DFT results

1. Hf₂TiPd₄As₄ (hafnium titanium palladium arsenide) (space group Pm): DFT-HSE06 calculated gap between filled and empty levels 0.000 eV
2. Ga2GeO5 (space group Pnnm), Be substituting for Ga (6-fold site), 1 in 8: DFT-HSE06 calculated gap between filled and empty levels 2.876 eV, net spin moment of the cell 1 μB, largest spin moment on one atom 0.746 μB
3. InGaAs2 (space group Pmm2), S substituting for As (next to 3 Ga and 1 In), 1 in 12: rVV10 calculated gap between filled and empty levels 0.000 eV
4. tetradymite-type Sb₂SeTe₂ (space group R3̄m): r2SCAN+rVV10 calculated gap between filled and empty levels 0.197 eV